| formula | system | functional | remark | result |
|---|---|---|---|---|
| perovskite BaTiO3 with 1 Ba replaced by La and 1 Ti by Sc in a supercell of 8 formula units | one SQS supercell relaxed to zero stress, R3m symmetry | HSE06 on r²SCAN+rVV10 geometries | not checked against measurements | theoretical E_gap 3.9 eV |
| bilayer of GaSe-type Ga2SeTe (Te-Ga-Ga-Se from the bottom) on SnSe2 in AbC AbbA stacking | stacking order: bottom → top, anions: uppercase, in-plane lattices: strained to match | r²SCAN+rVV10 | not checked against measurements; rough, as the gap is nearly or fully closed | theoretical E_gap 0.1 eV |
| AbC AcB-stacked ZrSSe on SnS2, with ZrSSe ordered Se-Zr-S from the bottom | stacking order: bottom → top, anions: uppercase, in-plane lattices: strained to match | HSE06 on r²SCAN+rVV10 geometries | not checked against measurements | theoretical E_gap 1.2 eV |
| Hf0.5Zr0.5O2:Sc,H (Pbcn, Sc cation fraction 6.25%, H anion fraction 3.12%) | unstressed, disorder represented by a single Hf15Zr15Sc2O62H2 quasirandom cell | HSE06 on r²SCAN+rVV10 geometries | not checked against measurements | theoretical E_gap (counting any defect levels) 6.0 eV |
| polar orthorhombic (Pca21) Hf0.5Zr0.5O2 with Al on 6.25% of the cation sites and Ta on 6.25% of the cation sites | (001) film at -2% biaxial strain, one quasi-random Hf14Zr14Al2Ta2O64 cell, uniform polarization reversal with the polar and spacer layers swapping roles | HSE06 on r²SCAN+rVV10 geometries | - | theoretical E_gap (at the transition state) 5.4 eV |
| anatase TiO2:Lu,F (1 Lu replacing Ti, 1 F replacing O, 16-formula-unit cell) | most stable configuration found, stress-free, Pm symmetry | DD-PBE0 on r²SCAN+rVV10 geometries | not checked against measurements; 4f levels left out | theoretical E_gap 3.6 eV |
| Pca2₁ Hf0.25Zr0.75O2 with 6.25% Ga on cation sites, compensated by vacancies on 1.56% of O sites | unstressed, disorder represented by a single Zr23Hf7Ga2O63 quasirandom cell | DFT-PBEsol | not checked against measurements | theoretical E_gap (counting any defect levels) 3.6 eV |
| wurtzite Al0.75Sc0.25N with Mg on 8.33% of the cation sites and Hf on 8.33% of the cation sites | stress-free, one quasi-random Al28Sc12Hf4Mg4N48 cell, uniform polarization reversal through the layered hexagonal structure | HSE06 on r²SCAN+rVV10 geometries | - | theoretical E_gap (at the transition state) 2.8 eV |